Task: estimate the r²SCAN+rVV10 result for Ga4Sb3As in I-42m, #121.
Answer: magnetic moment per atom 0.00 Bohr magnetons per atom

Task: estimate the r2SCAN result for LiMoS2 in P-1.
Answer: magnetic moment per atom 0.00 Bohr magnetons per atom

Task: estimate the r²SCAN+rVV10 result for Ag2CdGeSeS3 in Cm, #8.
Answer: magnetic moment per atom 0.00 Bohr magnetons per atom

Q: What does r²SCAN+rVV10 give for LaPdSn in P-62m?
A: The magnetic moment per atom is 0.00 Bohr magnetons per atom.

Task: estimate the r²SCAN+rVV10 result for Ta7Mo in Cmmm, #65.
Answer: magnetic moment per atom 0.00 Bohr magnetons per atom

Task: estimate the PBE0 result for Na2Sc(CO3)(PO4) in P21/m, #11.
Answer: magnetic moment per atom 0.00 Bohr magnetons per atom

Q: What does r2SCAN give for Sc3TeSe3 in I4132, #214?
A: The magnetic moment per atom is 0.00 Bohr magnetons per atom.

Q: What does r2SCAN give for Sr3Ir in Pnma, #62?
A: The magnetic moment per atom is 0.00 Bohr magnetons per atom.

Task: estimate the r2SCAN result for ThPtAl in P-62m, #189.
Answer: magnetic moment per atom 0.00 Bohr magnetons per atom

Q: What does r²SCAN+rVV10 give for Mg3TeSe2 in Immm, #71?
A: The magnetic moment per atom is 0.00 Bohr magnetons per atom.

Q: What does r²SCAN+rVV10 give for Rb2WSe4 in Pnma?
A: The magnetic moment per atom is 0.00 Bohr magnetons per atom.

Q: What does r2SCAN give for SrNiSn2 in Cmcm, #63?
A: The magnetic moment per atom is 0.00 Bohr magnetons per atom.

Q: What does r²SCAN+rVV10 give for NdPtI in P-3m1, #164 (remark: 4f moments left out)?
A: The magnetic moment per atom is 0.00 Bohr magnetons per atom.

Q: What does HSE06 give for PbDy2Te4 in P2/m, #10 (remark: 4f moments left out)?
A: The magnetic moment per atom is 0.00 Bohr magnetons per atom.

Task: estimate the HSE06 result for BaYCuTe3 in Cmcm.
Answer: magnetic moment per atom 0.00 Bohr magnetons per atom

Task: estimate the r2SCAN result for Dy6Mn23 in Fm-3m, #225 (remark: 4f moments left out).
Answer: magnetic moment per atom 1.20 Bohr magnetons per atom
Experimentally, it has a saturation moment per atom of 1.78 μB.